strontium nickel hydride (Sr$_2$NiH$_5$) [I4mm], neutral native strontium interstitial, 32 atoms per supercell | AM05 (remark: doubtful) | total spin magnetic moment of the cell: 1.007 μ_B
t-LaNbO$_4$, hafnium substituting for niobium, 12.5% Hf doping | DFT (r2SCAN) | cell parameter a: 5.418 Å | lattice parameter c: 11.58 Å | avg. dopant–NN distance (4 neighbors): 1.977 Å | relative change in volume per atom: 0.086 %